Simulation summary

amorphous Ga-Zn oxide (Ga:Zn = 5:1), Ga atom (bonded to 5 O; to 4 O without the defect; 3.47 Å from the defect) at an O vacancy holding one H (charge -1; as H on metal; the missing O was bonded to 3 Ga; nearest metals Ga at 1.8 Å, Ga at 1.8 Å, Ga at 1.9 Å, Zn at 3.6 Å and Ga at 3.6 Å) | DFT (r2SCAN) (remark: not checked against measurements; a learned potential made the glass; metals trap two of the electrons; without the cell's charged background, about 0.2 eV higher per unit of positive charge; with the core hole its sign may differ) | initial-state Ga 1s core-level binding energy shift relative to the Ga average in the defect-free film: -0.20 eV | initial-state chemical shift of the Ga 1s XPS binding energy from the same atom's defect-free value: -0.22 eV
amorphous SiO₂ containing 1.4 free OH per nm², ligand transfer O* + PF5 → O-PF4* + F*, which hands F to a top Si atom (originally bonded to 4 O), 1.45 nm² surface cell | HSE06-D3(BJ)//r²SCAN+rVV10 (remark: not checked against measurements; one patch of a glass that a learned potential made; other bonds change too; the site is in a strained three-membered ring; the surface is metastable, as it has a lower form) | reverse activation barrier, E_a,rev: 2.03 eV
Ta₂C (P-3m1, #164), vacancy-mediated Re diffusion, on the Ta sublattice, in a pair with one Ta vacancy | DFT (r2SCAN) (remark: a structure wasn't relaxed in its final electronic state) | Re magnetic moment in the lowest-energy configuration: 0 μ_B | ground-state relaxation volume: -5.9 Å³ | shortest Re-C distance in the lowest-energy state: 2.10 Å
C-type Sc₂O₃, K interstitial (Kᵢ) | hybrid DFT (HSE06) (remark: the carriers may be the host's own; a lower state may be missing; a further charge may be stable; this method missed its lab check) | maximum stable charge state, q_max: 1 e | lowest stable charge state: 0.00 e